When H in an interstitial position (H_i) in zinc blende SiC (net spin moment: 1 μB for charge 0, 0 μB for charge -1, metastable defect configuration for charge 0) is calculated with DD-r2SCAN (remark: one charge is never the lowest (negative U); such values missed their lab check), the vertical optical emission energy, conduction band to defect, charge 0 before capture is 0.92 eV, the vertical photoionization energy for electron emission from charge state -1 is 1.97 eV, the vertical emission energy for radiative hole capture at charge state -1 is 0.63 eV and the optical ionization energy (vertical) for hole detrapping from charge 0 is 1.69 eV.
When a substitutional Pd impurity at the Mg site (Pd_Mg) in MgO (net spin moment: 1 μB for charge +1, 2 μB for charge 0) is calculated with HSE06 hybrid DFT (remark: such energies were too low in their lab check), the vertical optical emission energy, conduction band to defect, charge +1 before capture is 2.74 eV, the vertical photoionization energy for electron emission from charge state 0 is 5.70 eV, the vertical emission energy for radiative hole capture at charge state 0 is 0.84 eV and the optical ionization energy (vertical) for hole detrapping from charge +1 is 3.80 eV.
When a defect pair of a substitutional Cd impurity at the Ga site and a Ga vacancy defect (Cd_Ga–Vac_Ga) in GaN (net spin moment: 2 μB for charge -2, 1 μB for charge -3) is calculated with r2SCAN meta-GGA (remark: the pair isn't bound at some charges; such energies were too low in their lab check), the vertical optical emission energy, conduction band to defect, charge -2 before capture is 0.24 eV, the vertical photoionization energy for electron emission from charge state -3 is 1.04 eV, the vertical emission energy for radiative hole capture at charge state -3 is 1.32 eV and the optical ionization energy (vertical) for hole detrapping from charge -2 is 2.13 eV.
When a substitutional Au impurity at the Zn site (Au_Zn) in zinc blende ZnS (F-43m) (net spin moment: 1 μB for charge 0, 0 μB for charge -1) is calculated with r2SCAN meta-GGA (remark: such energies were too low in their lab check), the vertical optical emission energy, conduction band to defect, charge 0 before capture is 1.75 eV, the vertical photoionization energy for electron emission from charge state -1 is 2.23 eV, the vertical emission energy for radiative hole capture at charge state -1 is 0.48 eV and the optical ionization energy (vertical) for hole detrapping from charge 0 is 0.96 eV.
We ran HISS on a substitutional C impurity at the O site (C_O) in monoclinic ZrO2 (O site with 3 Zr ligands, mean bond length 2.09 Å, net spin moment 0 μB when the charge is +6 and 1 μB when it is +5) (remark: it has rearranged away from the named sites; one charge is never the lowest (negative U); an unsure charge correction; the host also self-traps holes; such values missed their lab check) and found that its vertical emission energy for radiative hole capture at charge state +5 is 1.21 eV and its optical ionization energy (vertical) for hole detrapping from charge +6 is 5.23 eV.
We ran HSE06 hybrid DFT on F on O's site next to a vacancy of Ga in β-Ga2O3 (C2/m) (on the Ga site with 4 O neighbours at a mean 1.84 Å and the O site with 3 Ga neighbours at a mean 1.91 Å, net spin 3 μB at charge +1 and 2 μB at charge 0, in a metastable form at charge +1) (remark: such energies were too low in their lab check) and found that its vertical optical emission energy, conduction band to defect, charge +1 before capture is 2.31 eV.
We ran HSE06 hybrid DFT on a defect pair of substitutional Al and C in an interstitial position (Al_Si–C_i) in Si (net spin moment: 1 μB for charge 0, 0 μB for charge -1, metastable defect configuration for charge 0) (remark: such energies were too low in their lab check) and found that its vertical optical emission energy, conduction band to defect, charge 0 before capture is 0.38 eV, its vertical photoionization energy for electron emission from charge state -1 is 0.59 eV, its vertical emission energy for radiative hole capture at charge state -1 is 0.55 eV and its optical ionization energy (vertical) for hole detrapping from charge 0 is 0.76 eV.
When a substitutional Ti impurity at the B site (Ti_B) in cubic BAs (F-43m) (net spin moment: 1 μB for charge 0, 2 μB for charge -1) is calculated with r2SCAN meta-GGA (remark: such energies were too low in their lab check), the vertical optical emission energy, conduction band to defect, charge 0 before capture is 0.30 eV, the vertical photoionization energy for electron emission from charge state -1 is 0.35 eV, the vertical emission energy for radiative hole capture at charge state -1 is 1.02 eV and the optical ionization energy (vertical) for hole detrapping from charge 0 is 1.08 eV.
We ran HSE06 hybrid DFT on a substitutional C impurity at the Al site (C_Al) in alpha-Al2O3 (R-3c) (net spin moment: 1 μB for charge -2, 2 μB for charge -3) (remark: one charge is never the lowest (negative U); the spin is unsure; such energies were too low in their lab check) and found that its vertical optical emission energy, conduction band to defect, charge -2 before capture is 0.27 eV, its vertical photoionization energy for electron emission from charge state -3 is 3.69 eV, its vertical emission energy for radiative hole capture at charge state -3 is 4.42 eV and its optical ionization energy (vertical) for hole detrapping from charge -2 is 7.84 eV.
When a defect pair of a substitutional N impurity at the O site and a substitutional N impurity at the O site (N_O–N_O) in monoclinic HfO2 (3-fold Hf-coordinated O site (mean distance 2.08 Å) and 3-fold Hf-coordinated O site (mean distance 2.08 Å), total magnetic moment 2 μB for q = +2 and 1 μB for q = +1) is calculated with HISS (remark: the spin is unsure; the host also self-traps holes; such values missed their lab check), the vertical emission energy for radiative hole capture at charge state +1 is 1.69 eV and the optical ionization energy (vertical) for hole detrapping from charge +2 is 4.43 eV.
When a defect pair of a substitutional Si impurity at the Hf site and an O vacancy defect (Si_Hf–Vac_O) in ordered Hf0.5Zr0.5O2 (Pc) (O position, neighbour shell 2 Hf + 1 Zr averaging 2.11 Å, spin moment 1 μB at q = +1, 0 μB at q = 0, metastable at q = +1) is calculated with HISS (remark: it has rearranged away from the named sites; one charge is never the lowest (negative U); the host also self-traps holes; such values missed their lab check), the vertical emission energy for radiative hole capture at charge state 0 is 1.87 eV and the optical ionization energy (vertical) for hole detrapping from charge +1 is 5.03 eV.
When the Al–vacancy pair (Al_C–Vac_C) in C (Fd-3m) (net spin moment: 1 μB for charge -2, 0 μB for charge -3) is calculated with DD-r2SCAN (remark: an unsure charge correction; such values missed their lab check), the vertical optical emission energy, conduction band to defect, charge -2 before capture is 1.76 eV, the vertical photoionization energy for electron emission from charge state -3 is 1.88 eV, the vertical emission energy for radiative hole capture at charge state -3 is 3.71 eV and the optical ionization energy (vertical) for hole detrapping from charge -2 is 3.83 eV.
We ran DD-r2SCAN on a substitutional Ag impurity at the Al site (Ag_Al) in AlN (net spin moment: 1 μB for charge -1, 0 μB for charge -2) (remark: such values missed their lab check) and found that its vertical optical emission energy, conduction band to defect, charge -1 before capture is 3.03 eV, its vertical photoionization energy for electron emission from charge state -2 is 4.38 eV, its vertical emission energy for radiative hole capture at charge state -2 is 2.27 eV and its optical ionization energy (vertical) for hole detrapping from charge -1 is 3.62 eV.
We ran HISS on a substitutional C impurity at the La site (C_La) in hexagonal La2O3 (net spin moment: 1 μB for charge +2, 0 μB for charge +1) (remark: the same atoms are lower as another defect; such values missed their lab check) and found that its vertical optical emission energy, conduction band to defect, charge +2 before capture is 3.37 eV.
When a vacancy of Ge next to a vacancy of Ge in zinc-blende SiGe (F-43m) (an ordered alloy, net spin 1 μB at charge -1 and 0 μB at charge -2) is calculated with HISS (remark: the same atoms are lower as another defect; such values missed their lab check), the vertical optical emission energy, conduction band to defect, charge -1 before capture is 0.16 eV, the vertical photoionization energy for electron emission from charge state -2 is 0.67 eV, the vertical emission energy for radiative hole capture at charge state -2 is 0.68 eV and the optical ionization energy (vertical) for hole detrapping from charge -1 is 1.19 eV.
When a substitutional Ir impurity at the Ti site (Ir_Ti) in rutile (TiO2) (net spin moment: 2 μB for charge +3, 3 μB for charge +2) is calculated with r2SCAN meta-GGA (remark: the spin is unsure; depends on the cell's size; such energies were too low in their lab check), the vertical optical emission energy, conduction band to defect, charge +3 before capture is 1.59 eV.